With r2SCAN, we obtain for an O atom (bonded to 2 In and 1 Ga; to 1 In, 1 Ga and 1 Zn without the defect; 3.77 Å from the defect) at interstitial H (charge +1; as a hydroxyl; nearest metals In at 2.6 Å, In at 2.7 Å, Ga at 3.0 Å, Ga at 3.1 Å and Zn at 3.1 Å) in low-density non-crystalline InGaZnO4 (mass density 5.24 g/cm³) (remark: such values missed their lab check; a learned potential made the glass) an oxygen-17 quadrupolar coupling C_Q of -2.61 MHz and a η (EFG) of 0.73.